monoclinic HfO2 (P21/c), Ta on Hf's site next to interstitial H, charge -1, spin 1/2, about C1 symmetry, nucleus: Hf with 7 O at 2.06 to 2.23 Å, 3.95 Å from the atom with the most spin by r2SCAN on HSE06 geometries (remark: hardly checked against measurements for such a metal; the isotropic part lacks core polarization) => isotropic ¹⁷⁷Hf hyperfine coupling a 7.05 MHz, axial ¹⁷⁷Hf hyperfine coupling b (A∥ = a + 2b) 0.41 MHz